| Crystal | Theory | Computed band gap E_g of CdCl2 [eV] |
|---|---|---|
| monolayer CdCl2 stacked on monolayer Bi2Te3 | HSE06 with r2SCAN's spin-orbit shift | 5.39 |